Simulation summary

Within r2SCAN, CrPt5 (P4/mmm) (biaxial ε∥ = -0.5%, (001) plane) is found to have a magnetic moment of 0.4 μB per atom.
Within N12, Sc6AlN7 (I4/mmm) (at p = 4.5 GPa) is found to have a calculated band gap of 0.0 eV.
RaAgSF (P4/nmm) (uniaxial strain ε = +3% along [001]) was studied in PET-MAD-S 1.6 (machine-learned potential), where its volume equals 23 Å³ per atom.
Zr3Pd (Pm-3n) was studied in PBEsol, where its volume equals 20 Å³ per atom.